1. H-covered Si(001)-2×1, reaction SnH4(g) + H* → SnH3* + H2(g) (exchange with a surface group; the molecule's Sn atom gives one of its own H atoms to the leaving group, and takes the surface's) at a surface Si atom, 2.36 nm² cell: transition-state theory on HSE06-D3(BJ)//r2SCAN+rVV10 (remark: not checked against measurements) log10(rate/s⁻¹) per free site from the gas at 1 Torr, 400 °C -8.5, log10(rate/s⁻¹) per free site from the gas at 1 Torr, 600 °C -5.4, log10(rate/s⁻¹) per free site from the gas at 1 Torr, 800 °C -3.4, log10(rate/s⁻¹) per free site from the gas at 1 Torr, 1000 °C -1.9, log k (base 10, s⁻¹) referenced to the adsorbed state, T = 400 °C -1.3, log k (base 10, s⁻¹) referenced to the adsorbed state, T = 600 °C 2.3
2. α-quartz SiO2(0001) with 9.7 geminal silanols per nm², etch step (*O)2Si(OH)2 + SF4(g) → (*O)2SiF(OH) + SF3(OH)(g) (SF4 replacing OH), 1.44 nm² cell: transition-state theory on ωB97M-V//r2SCAN+rVV10 (remark: r2SCAN+rVV10 missed its lab check on barriers) log10(rate/s⁻¹) per free site, from the gas at 1 Torr and 25 °C -12.8, log10(rate/s⁻¹) per free site, from the gas at 1 Torr and 250 °C -7.2, log10(rate/s⁻¹) per free site, from the gas at 1 Torr and 600 °C -4.0, common logarithm of the elementary-step rate constant in s⁻¹ at 25 °C, referenced to the adsorbed state -6.1, common logarithm of the elementary-step rate constant in s⁻¹ at 250 °C, referenced to the adsorbed state 1.2, common logarithm of the elementary-step rate constant in s⁻¹ at 600 °C, referenced to the adsorbed state 5.1
3. Si0.5Ge0.5(100), with OH on each dimer's Si and H on its Ge, on alternate sides of the row, etch step (*Ge)(*GeH)(*Si)Si(OH) + HBr(g) → (*Ge)(*GeH)SiBr(OH) + *SiH (HBr breaking the Si-Si back bond), at the Si that starts bonded to O at 1.66, Si at 2.36, Ge at 2.40 and Ge at 2.47 Å, whose 2.36 Å bond breaks, 1.22 nm² cell: transition-state theory on r2SCAN+rVV10 (remark: this method missed its lab check on barriers; a lower path may exist; one random arrangement of the alloy; other bonds change too) log10(r/s⁻¹) for barrier crossing per vacant site from the gas at 1 Torr and 25 °C -9.9, log10(r/s⁻¹) for barrier crossing per vacant site from the gas at 1 Torr and 250 °C -4.6, log10(r/s⁻¹) for barrier crossing per vacant site from the gas at 1 Torr and 600 °C -1.7, decadic logarithm of the barrier-crossing rate constant in s⁻¹ from the adsorbed state at 25 °C -6.5, decadic logarithm of the barrier-crossing rate constant in s⁻¹ from the adsorbed state at 250 °C 1.8, decadic logarithm of the barrier-crossing rate constant in s⁻¹ from the adsorbed state at 600 °C 6.3